Within DFT (PBE), orthorhombic Lu₃NbO₇ in Cmcm (at the lattice parameters of La₃NbO₇) is found to have a mean nearest-neighbour (NN) spacing of 2.158 Å and a first-shell ⟨d⟩ at the Lu site of 2.509 Å.
Within PET-OMat-S (machine-learned potential), hexagonal InGa₂As₃ in P6₃mc is found to have a cell volume per atom of 25.8 Å^3/atom.
Within DFT (PBE), PdTe2 in P-3m1 (+1.6% biaxial strain in the (0001) plane) is found to have a density of electronic states g(E) within roughly 0.2 eV on either side of the Fermi level of 0.478 states/eV per atom, an avg. Fermi velocity vF of 6.821 10⁵ m/s, an elastic strain energy of 4.272 meV/atom and a mean in-plane normal stress in the tension-positive convention of 1.672 GPa.
As measured, unstrained BaFeO3 (perovskite type) has a density of 6.303 g/cm³ (X-ray cell volume). cubic BaFeO₃ in Pm-3m ((001)-plane biaxial strain: +1%) was studied in DFT (PBEsol), where its density ρ equals 6.720 g/cm3, its mean nearest-neighbour (NN) spacing equals 2.109 Å, its minimum first-shell distance around Fe equals 1.930 Å, its longest center-to-vertex distance in the Fe coordination polyhedron equals 1.965 Å and its lattice strain Δd/d0 of the (001) planes equals -0.793 %.
Within DFT (PBEsol), trigonal MgZn₄O₅ in P3m1 (P3m1 ordered phase, 10% dissimilar pairs) is found to have a cell volume per atom of 11.9 Å^3/atom.
Within DFT (PBE), tetragonal Sr₂RuSnO₆ in P4/mmm (external pressure of 2 GPa) (remark: not the ground state) is found to have a relative volume change of -1.294 %.
A sheet of WS₂ (at the lattice parameters of WSe₂) was studied in DFT (PBE), where its conduction band minimum below the vacuum level equals 4.59 eV.
Within DFT (PBE), tetragonal Fe₂RuPd in P4/mmm (at the lattice parameters of Fe₂CoPd) is found to have a mean nearest-neighbour (NN) spacing of 2.553 Å and an average Ru-site bond length (12 nearest neighbors) of 2.605 Å.